Calculated properties

r²SCAN predicts that VAlCa2O6 in P21/c, monoclinic has a magnetic moment per atom of 0.0 μ_B/atom.

r²SCAN predicts that MnCaLi3N3 in R-3, rhombohedral has a magnetic moment per atom of 0.0 μ_B/atom.

r2SCAN+rVV10 predicts that MgMoTeO6 in P21212 has a magnetic moment per atom of 0.0 μ_B/atom.

r2SCAN+U gives V2O6As in P212121, orthorhombic (remark: the magnetic order is undecided) a magnetic moment per atom of 0.3 μ_B/atom.

r²SCAN gives Ca3YTe4 in C2/m a magnetic moment per atom of 0.0 μ_B/atom.

PBEsol gives Co4CrTi3Si4 in Pm, monoclinic a magnetic moment per atom of 0.1 μ_B/atom.

r2SCAN+rVV10 gives GaGeBi2 in R3m, rhombohedral a magnetic moment per atom of 0.0 μ_B/atom.

r2SCAN+rVV10 gives BiAl5P4 in Amm2, orthorhombic a magnetic moment per atom of 0.0 μ_B/atom.

r²SCAN predicts that CuLa2SiN4 in P-1, triclinic has a magnetic moment per atom of 0.0 μ_B/atom.

r2SCAN+rVV10 gives KNbMoO6 in P4bm a magnetic moment per atom of 0.0 μ_B/atom.

r2SCAN+rVV10 predicts that BrF5 in Pnma, orthorhombic has a magnetic moment per atom of 0.0 μ_B/atom.

r2SCAN+U+rVV10 gives Cu2O4Se in Cc, monoclinic a magnetic moment per atom of 0.0 μ_B/atom. In the lab, Cu2O4Se (P213) shows a saturation moment per atom of 0.151 μB (single crystal, 5 K, magnetometry).

r²SCAN predicts that Ni4Co2Ge3 in Pnma, orthorhombic has a magnetic moment per atom of 0.0 μ_B/atom.

r2SCAN+D4 gives ScOBr in P213 a magnetic moment per atom of 0.0 μ_B/atom.

r2SCAN+rVV10 predicts that C5HB2N2 in R-3m, rhombohedral has a magnetic moment per atom of 0.0 μ_B/atom.

r2SCAN+U gives Mo12CoZn7Cd4O48 in P1, triclinic (remark: the magnetic order is undecided) a magnetic moment per atom of 0.0 μ_B/atom.